DFT results

Bi2RuFeO6 (C2/m); LDA; DOS near EF (about ±0.2 eV) 0.711 states/eV per atom; spin polarization near EF -36.48 %; maximum site-projected spin moment 3.189 μ_B